First-principles data

We ran HSE on oxygen vacancy (V_O) close to the interface between amorphous HfO2 and amorphous SiO2 (distance from interface 1 into the amorphous HfO2: 2.0 Å) (remark: one site in one model; shallow levels aren't counted; the defect moves or rebonds away from this site; a lower structure may be missing) and found that its energetically favored charge state with the Fermi level at the top of the valence band of amorphous HfO2 is 2 e and its defect charge state with the Fermi level at the conduction band edge of amorphous HfO2 is -2 e. When O_i near the a-HfO2/a-Al2O3 interface (d = 4.9 Å from interface 1 into a-Al2O3, first shell: 2 Al / 1 O (charge 0), 3 Al (charge -2)) is calculated with HSE (remark: one site in one model; shallow levels aren't counted; the defect moves or rebonds away from this site; its depth differs with its charge), the energetically favored charge state with the Fermi level at the top of the valence band of amorphous HfO2 is 0.00 e and the defect charge state with the Fermi level at the conduction band edge of amorphous HfO2 is -2 e.